| compound | symmetry | theory | remark | result |
|---|---|---|---|---|
| Sn3PbSe4 | Pm-3m | PBEsol | doubtful | VRH shear modulus G 30.45 GPa; modulus of elasticity (Hill average) 77.57 GPa; Poisson's ratio from the Hill-averaged bulk and shear moduli 0.274; aggregate compressional wave velocity VP 3.788 km/s; shear sound speed (polycrystalline) 2.115 km/s; Debye temperature from elastic wave velocities 234.2 K |
| LaSnPb2 | P4/mmm | r²SCAN | - | VRH shear modulus G 24.89 GPa; modulus of elasticity (Hill average) 64.78 GPa; Poisson's ratio from the Hill-averaged bulk and shear moduli 0.302; aggregate compressional wave velocity VP 3.037 km/s; shear sound speed (polycrystalline) 1.619 km/s; Debye temperature from elastic wave velocities 174.5 K |
| HfZrGe2O8 | P422 | MACE-MPA-0 (machine-learned potential) | - | VRH shear modulus G 75.00 GPa; modulus of elasticity (Hill average) 202.3 GPa; C11 315.7 GPa; C12 202.6 GPa; C13 131.1 GPa; C33 452.1 GPa |
| CsK3Se6 | Cm | PET-MAD-S 1.6 (machine-learned potential) | - | VRH shear modulus G 9.14 GPa; modulus of elasticity (Hill average) 22.94 GPa; highest phonon frequency at q = 0 for the cell used in the calculation 257.2 cm⁻¹; excess enthalpy over a mechanical mixture of Cmc21 Cs2Se3 and Cmc21 K2Se3 3.426 meV/atom; Poisson's ratio from the Hill-averaged bulk and shear moduli 0.254; aggregate compressional wave velocity VP 2.765 km/s |